DFT results

CoAl4 (I4/mmm) by r²SCAN => unit-cell parameter a 2.754 Å, unit-cell edge length c 18.67 Å, density ρ 3.914 g/cc, ⟨dNN⟩ 2.572 Å, distance from aluminum to the closest atom in its first coordination shell 2.451 Å, maximum distance from Al to its first-shell neighbors 2.977 Å